Computed values

Compound & Symmetry & Method & Remark & Result \\
\hline
orthorhombic Sc5InN6 & Pmmm & SevenNet-0 (machine-learned potential) & without LO-TO splitting & top optical phonon 611 cm⁻¹ \\
Au2Ga2Te3Se & C2 & vdW-DF3-opt2 & - & computed band gap 0.00 eV \\